Simulation summary

Ba2CuGa3Al4 (space group C222, no. 21), Si(Ga) center (5-fold site), substitution level 1/9; PET-MAD-S 1.6 (machine-learned potential); energy of substitution: 0.23 eV
manganese ditelluride (space group P-3m1, no. 164), Ti(Mn) center, substitution level 1/9; MACE-MPA-0 (machine-learned potential) (remark: doubtful: it includes the strain energy of another functional's geometry); energy of substitution: -1.20 eV
La4Ni3Sb8 (space group Fmm2, no. 42), Pb(Sb) center (site 3 of 3), substitution level 1/16; r2SCAN meta-GGA; energy of substitution: 1.02 eV
NaLi2CrO4 (space group I-42m), Ca substituting for Na, 1 in 4; r2SCAN+rVV10; energy of substitution: -2.63 eV
barium yttrium oxide (space group Cmcm, no. 63), Sc(Ba) center, substitution level 1/4; DFT (PBEsol); energy of substitution: 0.83 eV
Nb6VPd (space group I4/mmm, no. 139), W(V) center, substitution level 1/4; r2SCAN meta-GGA; energy of substitution: -0.12 eV
MgCoCrS4 (space group Imma, no. 74), Bi(S) center (next to 2 Co, 1 Cr and 1 Mg), substitution level 1/16; r2SCAN+rVV10; energy of substitution: 2.98 eV
YPtCuGa2 (space group P4/nmm, no. 129), Sc(Y) center, substitution level 1/6; HSE06 hybrid DFT; energy of substitution: 0.78 eV